DFT results

reaction Al(Me-amd)* → Al* + Me-amd* on Al/Co-terminated CoAl(110), Me-amd: N,N'-dimethylacetamidinate
functional: rev-vdW-DF2
remark: this method missed its lab check; a much lower path may exist; DFT didn't follow the whole path
activation barrier from the adsorbed reactant: 1.38 eV

*CH3OH → *CH3 + *OH on the Al-terminated (110) facet of Al3Ta
functional: rev-vdW-DF2
remark: this method missed its lab check; a structure isn't fully relaxed; the program warned about an electronic state
activation barrier from the adsorbed reactant: 0.93 eV
energy of the transition state relative to the gas-phase reactant: 0.19 eV